Computed values

When a freestanding (001)-oriented ZrO$_2$ thin film 2 cation layers thick, cut from the ferroelectric orthorhombic Pca2_1 phase (polar axis c, bare, faces named by its polarization as cut) is calculated with PBEsol on r²SCAN+rVV10 geometries (remark: not checked against measurements), the total energy of the corresponding bulk phase relative to the bulk m-phase (P21/c) is 52.3 meV per cation. We ran r²SCAN+rVV10 on a freestanding (101)-oriented Hf$_{0.5}$Zr$_{0.5}$O$_2$ thin film 8 cation layers thick, cut from the ferroelectric orthorhombic Pca2_1 phase (polar axis c, Hf and Zr in alternate planes, with 3 × (O replaced by 2 F) on each face per 37 Å² cell) (remark: not checked against measurements) and found that its total energy of the corresponding bulk phase relative to the bulk m-phase (P21/c) is 38.7 meV per cation, its vacuum level difference between the polar faces (positive minus negative) is -0.96 eV and its ionisation energy minus that of the adsorbate-free film (taken from the bulk valence band edge, mean of both sides) is 2.72 eV. We ran PBEsol on r²SCAN+rVV10 geometries on a free-standing (111) film of 5 cation layers cut from cubic P-43m HfO2 (with 1 HF taken up on each face per 44 Å² cell) (remark: not checked against measurements) and found that its total energy of the corresponding bulk phase relative to the bulk m-phase (P21/c) is 155.8 meV per cation.